## Cd$_{9}$Te$_{7}$Se$_{2}$ in F$\bar{4}$3m
r2SCAN+rVV10 results
bulk modulus: 38 GPa

## NiZr$_{8}$As$_{4}$Te$_{8}$ in R$\bar{3}$m
r2SCAN results
bulk modulus: 59 GPa

## BeGaPSe in R3m
r2SCAN+rVV10 results
bulk modulus: 83 GPa

## Hf$_{2}$SnO$_{5}$ in P2$_{1}$/c
r2SCAN results
bulk modulus: 52 GPa